Compound & Symmetry & System & Method & Remark & Result \\
\hline
Cs6I5 & C2/m & - & r2SCAN+rVV10 & - & energy of formation -1.58 eV/atom \\
Y-Cu-Au compound YCuAu & #63 & - & r2SCAN & - & field gradient Vzz (Au) -18.1 ×10²¹ V/m²; field gradient's asymmetry (Au) 0.01; quadrupole coupling size (Au) 239 MHz; highest NQR line (Au) 120 MHz \\
barium strontium arsenide (Ba₃Sr₂As₃) & #193 & - & r2SCAN+rVV10 & - & electron mass (in the ab plane) 0.53 m_e; electron mass (along c) 0.28 m_e \\
trihafnium tetranitride (Hf₃N₄) & #12 & substitutional Ta impurity at the Hf site, 4i, frac. coords. 0.23 0 0.73, growth conditions minimizing the defect's E_form & r2SCAN with HSE06 band edges & further charges may be stable & formation energy with Fermi level in mid gap -0.82 eV \\
tavorite lithium iron fluorosulphate & #2 & at T = 300 K & r2SCAN+U & - & lattice thermal conductivity within one 100 nm grain (a) 2.2 W/(m K); lattice thermal conductivity within one 100 nm grain (b) 2.3 W/(m K); lattice thermal conductivity within one 100 nm grain (c) 2.0 W/(m K) \\
Ni-Rh-Pd compound NiRh₂Pd & #123 & - & r2SCAN & - & spin wave stiffness 692 meV Å²; exchange stiffness 18 pJ/m \\
cesium gold selenide (CsAuSe₂) & #127 & - & r2SCAN+rVV10 & - & quadrupole coupling size (Au) 267 MHz; highest NQR line (Au) 139 MHz \\
Sc-Ti compound ScTi₅ & #189 & - & r2SCAN & - & mean Bader charge (Ti) -0.17 e \\